formula & space group & system & theory & remark & ionization potential (IP) [eV] \\
\hline
CdHg2SeTe2 & Cmc21 & (010) surface, 7.8 Å film & PBEsol & - & 5.13 \\
tetragonal calcium cobalt fluoride (CaCoF$_{4}$) & I4$_{1}$/a & (101) surface, 9.4 Å film & N12 & - & 4.69 \\
orthorhombic calcium tantalum nitride (Ca$_{3}$TaN$_{3}$) & Cmcm & (001) surface, 12.7 Å film & r²SCAN & - & 3.24 \\
rhombohedral In$_{3}$Al$_{2}$P$_{3}$Sb$_{2}$ & R3m & (11$\bar{2}$0) surface, 4.2 Å film & r²SCAN & - & 5.55 \\
tetragonal Ga$_{2}$SiSe & I$\bar{4}$2d & (110) surface, 8.0 Å film & LDA & - & 5.18 \\
monoclinic ordered In$_{0.5}$Al$_{0.5}$S & C2 & (100) surface, 20.0 Å film & WC & - & 4.65 \\
tetragonal magnesium mercury zinc selenide (MgHg$_{2}$Zn$_{2}$Se$_{5}$) & I$\bar{4}$m2 & (100) surface, 8.3 Å film & r2SCAN+D4 & - & 5.74 \\
MgSnSi2O6 & - & neutral Mg-on-Si antisite in a sheet, 30-atom cell & SCAN+rVV10 & doubtful & 4.40 \\
cubic francium rubidium lutetium fluoride (Fr$_{2}$RbLuF$_{6}$) & Fm$\bar{3}$m & (110) surface, 10.2 Å film & PBEsol & - & 6.40 \\
monoclinic strontium zirconium tin oxide (Sr$_{2}$ZrSnO$_{6}$) & P2$_{1}$/c & (010) surface, 5.8 Å film & HISS & - & 6.67 \\
Y2LuScO6 & P-6m2 & (11-20) surface, 3.6 Å film & r²SCAN & - & 5.52 \\
orthorhombic ordered Mg$_{0.5}$Zn$_{0.5}$Se & Pmn2$_{1}$ & (100) surface, 8.2 Å film & r2SCAN+D3(BJ) & - & 6.29 \\
monoclinic ordered MoSe$_{0.5}$Te$_{1.5}$ & Cm & free-standing 2D crystal, 2 layers & rVV10 & doubtful & 5.23 \\
monoclinic indium manganese zirconium sulfide (In$_{2}$MnZr$_{2}$S$_{6}$) & C2/m & (010) surface, 16.3 Å film & r²SCAN & not the ground state & 5.07 \\
MgGeN2 & I-42d & (110) surface, 8.3 Å film & r²SCAN & - & 5.51 \\
trigonal calcium cadmium iodide (Ca$_{2}$CdI$_{6}$) & P$\bar{3}$1m & free-standing 2D crystal, 1 layer & TASK & - & 7.20 \\